## TiVWMn (F-43m), substitutional Cr impurity at the Mn site (Cr_Mn), sublattice concentration 1/8
r2SCAN results
energy of substitution: 0.28 eV

## (001) RhBiSe surface (P2₁3), 12.6 Å thick film
MS1 results
remark: doubtful: it includes the strain energy of another functional's geometry
surface energy: 0.84 J/m²

## Li₆TaBiO₈ (Fmm2)
SCAN results
remark: doubtful: it includes the strain energy of another functional's geometry
formation energy from the elements: -2.20 eV atom⁻¹

## ZrAu2 (I4/mmm), (100) surface, 8.9 Å film
MACE-MPA-0 (machine-learned potential) results
surface energy: 1.51 J/m²

## Ba2Au4Sn3Sb (C222), Ag substituting for Au (site 1 of 3), 1 in 12
PBEsol results
lattice parameter a: 6.770 Å
lattice parameter b: 6.796 Å
cell parameter along the c axis: 11.18 Å
⟨d⟩ from the doped site to its 4 NNs: 2.802 Å
change in cell volume per atom: 0.032 %

## HfAgGe₂ (P4/nmm), substitutional Si impurity at the Ge site (SiGe) (next to 4 Ge and 4 Hf), sublattice concentration 1/16
BEEF-vdW results
remark: doubtful: it includes the strain energy of another functional's geometry
energy of substitution: -0.01 eV

## V3Mo3Si2 (R32), (10-10) surface, 3.9 Å film
r²SCAN+D3(BJ) results
work function Φ: 4.15 eV

## (100) VCr₈ surface (I4/mmm), 17.0 Å thick film
r²SCAN+rVV10 results
remark: doubtful: it includes the strain energy of another functional's geometry
surface energy: 4.43 J/m²

## Li2TlMnBr6 (P-1), (100) surface, 5.2 Å film
r2SCAN results
surface energy: 0.15 J/m²

## In5AlP4Sb2 (P1), As substituting for P (site 2 of 4), 1 in 8
vdW-DF-C09 results
remark: doubtful: it includes the strain energy of another functional's geometry
energy of substitution: -0.04 eV

## ordered MgAl₁.₅Ga₀.₅Te₄ (C2)
MACE-MPA-0+D3(BJ) (machine-learned potential) results
bulk modulus K: 36 GPa

## Ag₄Bi₃SbO₄S₄ (I4mm)
r²SCAN+D3(BJ) results
formation energy from the elements: -0.76 eV atom⁻¹

## (110) Ta₅W₄Cu surface (P4/mmm), 9.1 Å thick film
r2SCAN results
computed E_g: 0.00 eV

## Ni4Al, (001) film, about 7 Å thick
PBEsol+DMFT results
largest long-lived d-shell local moment in the paramagnetic state: 0.310 Bohr magnetons
maximum equal-time d-shell moment: 1.003 Bohr magnetons
quasiparticle mass enhancement: 2.041

## Ca₂AgGaSe₄ (I-42m)
DD-PBE0 results
computed E_g: 2.62 eV

## ThSi2-type yttrium disilicide (I4₁/amd)
LDA results
average DOS within approximately ±0.4 eV of the Fermi level: 0.435 states/eV per atom

## Zr₅Pb₃Sb (P6₃/mcm), neutral antisite Zr on the Pb sublattice (ZrPb), 36-atom simulation cell
BEEF-vdW results
average DOS within approximately ±0.4 eV of the Fermi level: 0.643 states/eV per atom

## W₂Al, (11-20) slab, around 13 Å thick, {110} surface in the parent cubic setting
SG4 results
work function Φ: 4.85 eV

## CsO3Cl (R3m), (11-20) surface, 9.5 Å film
LDA results
computed E_g (direct): 5.283 eV

## LaAuS₂ (Pbcm), neutral interstitial Cu (Cuᵢ), 32-atom cell, μ_i = μ_i(pure element)
MACE-MPA-0 (machine-learned potential) results
defect formation enthalpy ΔH_f: 0.68 eV

## K₆MnTe₄ (P6₃mc), neutral vacancy on the Te sublattice (VTe) (8-fold site), 44-atom simulation cell
HSE06 results
computed largest E_g near the Fermi energy: 1.450 eV
computed E_LUMO − E_HOMO: 0.583 eV
net spin magnetic moment per cell: 20 Bohr magnetons
largest atomic spin magnetic moment: 4.616 Bohr magnetons

## Zr₂CoSi₂ (C2/m)
r2SCAN results
min. internuclear distance: 2.255 Å

## Cd4ZnSeTe4 (I-4m2)
r²SCAN+SOC results
harmonic average of the effective mass of holes over crystal directions: 0.175 mₑ

## GaAlSe3 (C2/m), sheet, 1 layer
vdW-DF-C09 results
EA: 4.36 eV

## ordered Ga₀.₅Al₀.₅Se₀.₅S₀.₅ (P-3m1), neutral antisite Ga on the Al sublattice (GaAl), 32-atom cell, μ_i = μ_i(pure element)
PET-OMat-S+D3(BJ) (machine-learned potential) results
defect formation enthalpy ΔH_f: 0.20 eV

## (100) Zn₃Se₂Te surface (I-4m2), 4.1 Å thick film
HSE06 results
computed E_g (direct): 2.953 eV

## Ag₅Al (Cmmm), neutral vacancy on the Ag sublattice (VAg) (site 2 of 3), Ag-rich environment, 36 atoms per supercell
HSE06 results
remark: doubtful: it includes the strain energy of another functional's geometry
defect formation enthalpy ΔH_f: 0.75 eV

## YCo₂Ir₃ (Cmmm)
MACE-MPA-0 (machine-learned potential) results
cell volume per atom: 16.0 Å³/atom

## trirutile lithium hexafluorogermanate
GW (G₀W₀@r²SCAN) results
computed E_g: 11.36 eV

## cesium strontium chloride (P4/mbm), substitutional Se impurity at the Cl site (SeCl) (2-fold site), sublattice concentration 1/18
r2SCAN results
net spin magnetic moment per cell: 1 Bohr magnetons
largest atomic spin magnetic moment: 0.746 Bohr magnetons

## HfSTe, Br substituting for S in a sheet, 25% Br
r2SCAN results
average DOS within approximately ±0.4 eV of the Fermi level: 0.351 states/eV per atom

## BaCaSn, (001) slab, ~10 Å thick, outermost Ba replaced by Pd
MVS results
average DOS within approximately ±0.2 eV of the Fermi level: 0.422 states/eV per atom